First-principles data

| formula | symmetry | case | functional | remark | result |
|---|---|---|---|---|---|
| SbNbSe4 | C2/m | sheet, 1 layer | DFT-LDA | doubtful: it includes the strain energy of another functional's geometry | E_form -0.4 eV atom⁻¹ |
| titanium ruthenium silicide Ti2RuSi2 | P4/mbm | - | r2SCAN meta-GGA | - | calculated electronic band gap 0.0 eV |
| W3MoS2Te6 | Pmm2 | Nb substituting for W (site 3 of 3), 1 in 6 | MS1 | doubtful: it includes the strain energy of another functional's geometry | substitutional energy -1.0 eV |
| Rh2ZnPdBi8 intermetallic | I4/mmm | - | GGA-PBEsol | - | calculated electronic band gap 0.0 eV |
| cobalt nickel boride Co2NiB | I-4 | (110) face, 11.8 Å film | GGA-PBEsol | doubtful: the cells may differ in a second way, such as a distortion that only some of them made, so their differences needn't come from the stated change | work function 5.1 eV |
| CaZnCdTeO6 | R3 | - | SevenNet-0 (machine-learned potential) | - | bulk elastic modulus 122 GPa |
| lithium strontium arsenide Li4SrAs2 | R-3m | (11-20) face, 8.7 Å film | SCAN | - | electron affinity 2.4 eV |
| RuIr2Co2 | P-3m1 | (10-10) surface, 9.2 Å film | mBEEF | - | work function 4.8 eV |
| UBi2O6 | P-3m1 | Sb substituting for Bi, 1 in 8 | r2SCAN meta-GGA | doubtful: it includes the strain energy of another functional's geometry | substitutional energy 0.3 eV |
| In3AlP2As2 | P3m1 | Si substituting for As (next to 4 In), 1 in 8 | HSE06 hybrid DFT | doubtful: it includes the strain energy of another functional's geometry | substitutional energy 1.8 eV |
| In3GaSe3S | - | neutral Se-site vacancy (site 3 of 3) in a sheet, 32-atom cell, from the pure elements | SevenNet-l3i5+D3(BJ) (machine-learned potential) | - | ΔEf 1.6 eV |
| CaAl2O4 | P21/m | Hg substituting for Al (site 2 of 2), 1 in 16 | HSE06 hybrid DFT | - | length of lattice vector a 5.588 angstrom; lattice parameter b 3.849 angstrom; c-axis length 7.063 angstrom; mean dopant-site bond length (CN = 6) 2.139 angstrom; ΔV_atom/V_atom 3.219 % |
| Sc6As5Te | C2/m | - | WC | - | DOS within ~0.4 eV of EF 0.245 states/eV per atom |
| hafnium tin oxide HfSnO4 | I-4m2 | neutral Sn-site vacancy, 30-atom cell | BEEF-vdW | - | net spin magnetic moment per cell 4 μB; highest spin moment of any atom 0.583 μB |
| Sc4InGeC2 | P-6m2 | neutral Ge antisite on the C site, 32-atom cell, from the pure elements | r²SCAN+SOC | doubtful: it includes the strain energy of another functional's geometry | ΔEf 2.5 eV |
| GaAlSeS | P-3m1 | - | rVV10 | - | elastic constant C13 11.11 GPa; elastic constant C33 40.44 GPa; elastic constant C44 8.00 GPa; Voigt-Reuss-Hill Poisson ratio ν_VRH 0.267 |